{"compound": "Ta4Re", "space_group": "R-3m, #166", "method": "GGA-PBEsol", "calculated energy band gap [eV]": 0.00}
{"compound": "Cd2HgZnSe4", "space_group": "Cm, #8", "system": "biaxial ε∥ = +1.6%, (001) plane", "method": "TASK", "calculated energy band gap [eV]": 1.32}
{"compound": "MgZnSSe", "space_group": "P-4m2, #115", "system": "biaxial ε∥ = +2%, (001) plane", "method": "r2SCAN0", "calculated energy band gap [eV]": 4.14}
{"compound": "TiNb5W2Al4", "space_group": "I4mm", "method": "HSE06 hybrid DFT", "calculated energy band gap [eV]": 0.00}
{"compound": "SrLaZnIn", "space_group": "F-43m, #216", "system": "at the lattice parameters of CaLaZnIn", "method": "MS-PBEl", "calculated energy band gap [eV]": 0.00}
{"compound": "Ag2CuMg", "space_group": "Pmm2, #25", "method": "HSE03", "calculated energy band gap [eV]": 0.00}
{"compound": "BeO", "space_group": "P42/mnm", "method": "HSE06 hybrid DFT", "calculated energy band gap [eV]": 9.19, "experiment": "BeO (P63mc): band gap 10.6 eV"}
{"compound": "La2GaTe", "space_group": "R-3m", "method": "HISS", "calculated energy band gap [eV]": 0.00}
{"compound": "Al5As3Se3", "space_group": "Pmm2, #25", "method": "r2SCAN meta-GGA", "calculated energy band gap [eV]": 1.67}
{"compound": "Na2NiZnO4", "space_group": "P2/m, #10", "system": "-1.2% [100] uniaxial strain", "method": "r2SCAN meta-GGA", "calculated energy band gap [eV]": 0.00}
{"compound": "Ti2InC MAX phase", "system": "biaxial ε∥ = +1.2%, (10-10) plane", "method": "HSE06 hybrid DFT", "calculated energy band gap [eV]": 0.00, "experiment": "unstrained Ti2InC (P63/mmc): band gap 0 eV (a metal, no gap)"}
{"compound": "HfZr3Ga4", "space_group": "Cm", "method": "HSEsol", "calculated energy band gap [eV]": 0.00}